First-principles data

[DFT-PBEsol] MgZr3Rh4 (space group R-3m, #166), (11-20)-oriented surface, 4.6 Å thick layer: N(E) within ~0.2 eV of E_F = 0.723 states/eV per atom
[hybrid DFT (HSE06)] UBC (space group Cmcm), (100) surface, 3.6 Å film: N(E) within ~0.2 eV of E_F = 0.366 states/eV per atom
[DFT-PBEsol] HfTa2Ge2 (space group P4/mbm, #127), (100)-oriented surface, 10.4 Å thick layer: N(E) within ~0.2 eV of E_F = 0.707 states/eV per atom
[DFT (r2SCAN)] BaSr2Fe2O6 (space group I4/mmm, #139), (101)-oriented surface, 11.3 Å thick layer (remark: not the ground state): N(E) within ~0.2 eV of E_F = 0.133 states/eV per atom, spin polarization near the Fermi level = -28.28 %, max. atomic spin moment m_s = 3.787 μB
[DFT (r2SCAN)] MgHfAs2 (space group R-3m, #166), (11-20)-oriented surface, 9.5 Å thick layer: N(E) within ~0.2 eV of E_F = 0.203 states/eV per atom
[DFT-PBEsol] Ta4Ru (space group I4/m), (110) surface, 10.2 Å film: N(E) within ~0.2 eV of E_F = 1.060 states/eV per atom
[r2SCAN+D3(BJ)] Sc3S2 (space group R-3c, #167), (0001)-oriented surface, 5.8 Å thick layer: N(E) within ~0.2 eV of E_F = 1.029 states/eV per atom
[rVV10] Ca3IrAl3Si2 (space group P-62m, #189), (10-10)-oriented surface, 17.8 Å thick layer: N(E) within ~0.2 eV of E_F = 0.624 states/eV per atom
[DFT (r2SCAN)] PdIn2 (space group I4/mcm, #140), (100)-oriented surface, 13.1 Å thick layer: N(E) within ~0.2 eV of E_F = 0.393 states/eV per atom
[hybrid DFT (HSE06)] RuPt (space group P-6m2, #187): N(E) within ~0.2 eV of E_F = 0.915 states/eV per atom, ⟨v_F⟩ = 4.909 10⁵ m/s
[SOGGA] Au2AgAl (space group P4/mmm, #123), (110)-oriented surface, 6.6 Å thick layer (remark: doubtful): N(E) within ~0.2 eV of E_F = 0.285 states/eV per atom
[DFT (r2SCAN)] PtSbSe (space group P213, #198), (001)-oriented surface, 9.5 Å thick layer: N(E) within ~0.2 eV of E_F = 0.348 states/eV per atom
[hybrid DFT (HSE06)] MgAg2Cu (space group I-4m2, #119), (100)-oriented surface, 3.9 Å thick layer: N(E) within ~0.2 eV of E_F = 0.338 states/eV per atom
[DFT (r2SCAN)] MgRhNiIn (space group F-43m, #216): N(E) within ~0.2 eV of E_F = 0.538 states/eV per atom, ⟨v_F⟩ = 4.572 10⁵ m/s
[DFT-PBEsol] TiW3 (space group Immm, #71): N(E) within ~0.2 eV of E_F = 0.724 states/eV per atom, ⟨v_F⟩ = 4.617 10⁵ m/s
[DFT (r2SCAN)] BaRhPd2Ga4 (space group R-3m, #166), (11-20)-oriented surface, 8.5 Å thick layer: N(E) within ~0.2 eV of E_F = 0.425 states/eV per atom
[DFT-PBEsol] V4Au2CN (space group P-3m1), (10-10) surface, 7.6 Å film: N(E) within ~0.2 eV of E_F = 0.866 states/eV per atom
[r2SCAN+SOC] Hf5Zr2N2 (space group C2/m, #12), (010)-oriented surface, 4.4 Å thick layer: N(E) within ~0.2 eV of E_F = 0.526 states/eV per atom
[DFT (r2SCAN)] Co2AgSn4 (space group R-3m, #166), (10-11)-oriented surface, 10.7 Å thick layer: N(E) within ~0.2 eV of E_F = 0.702 states/eV per atom
[DFT-PBEsol] Sc3PdGa2, thin film exposing the (101) face, film thickness ~9 Å, {310}-oriented with respect to the parent cubic axes, In in place of the outermost Ga: N(E) within ~0.2 eV of E_F = 0.862 states/eV per atom
[DFT-PBEsol] Ca3Mg4Sc (space group P4/mmm, #123), (110)-oriented surface, 13.4 Å thick layer: N(E) within ~0.2 eV of E_F = 1.052 states/eV per atom
[DFT-PBEsol] Au3InAl (space group P21/m, #11), (100)-oriented surface, 10.8 Å thick layer (remark: doubtful: the cells may differ in a second way, such as a distortion that only some of them made, so their differences needn't come from the stated change): N(E) within ~0.2 eV of E_F = 0.295 states/eV per atom
[DFT-PBEsol] VGaO2 (space group R-3m, #166), (11-20)-oriented surface, 4.1 Å thick layer: N(E) within ~0.2 eV of E_F = 0.432 states/eV per atom
[vdW-DF3-opt2] Hf3NiGe2 (space group Pnma, #62), (100)-oriented surface, 5.3 Å thick layer: N(E) within ~0.2 eV of E_F = 0.965 states/eV per atom